formula & symmetry & system & functional & result & expt. \\
\hline
clausthalite (lead(II) selenide) & - & - & SOGGA11-X & calculated widest gap in the density of states around E$_F$ 2.240 eV; calculated HOMO-LUMO energy gap ΔE$_{HL}$ 2.240 eV & band gap = 0.27 eV (halite) \\
Mg2Cd2Zn3O7 & R3m & - & r2SCAN & calculated widest gap in the density of states around E$_F$ 0.719 eV; calculated HOMO-LUMO energy gap ΔE$_{HL}$ 0.719 eV & - \\
Bi$_2$SO$_6$ & C2/c & O-site H (site 1 of 3), with 4.17% hydrogen & LDA & calculated widest gap in the density of states around E$_F$ 2.155 eV; calculated HOMO-LUMO energy gap ΔE$_{HL}$ 0.237 eV & - \\
ScInO$_3$ & R3 & In-site Cd (site 1 of 2), 1-in-8 replacement & HISS & calculated widest gap in the density of states around E$_F$ 4.562 eV; calculated HOMO-LUMO energy gap ΔE$_{HL}$ 0.000 eV; total spin moment m$_s$ of the cell 1 μB; largest on-site spin moment 0.156 μB & - \\
RbAg3Se2 & P-3m1 & - & B3LYP & calculated widest gap in the density of states around E$_F$ 2.953 eV; calculated HOMO-LUMO energy gap ΔE$_{HL}$ 2.953 eV & - \\
In$_3$AlN$_4$ & Pm & - & r²SCAN+D3(BJ) & calculated widest gap in the density of states around E$_F$ 0.677 eV; calculated HOMO-LUMO energy gap ΔE$_{HL}$ 0.677 eV & - \\
La2S3 & C2/m & - & LDA & calculated widest gap in the density of states around E$_F$ 1.818 eV; calculated HOMO-LUMO energy gap ΔE$_{HL}$ 1.818 eV & La2S3 (phase not stated): band gap = 2.7 eV \\
GeGa$_4$Se$_7$ & Pc & Se-site Sb (site 2 of 7), 1-in-28 replacement & r²SCANh & calculated widest gap in the density of states around E$_F$ 1.252 eV; calculated HOMO-LUMO energy gap ΔE$_{HL}$ 1.013 eV; total spin moment m$_s$ of the cell 1 μB; largest on-site spin moment 0.281 μB & - \\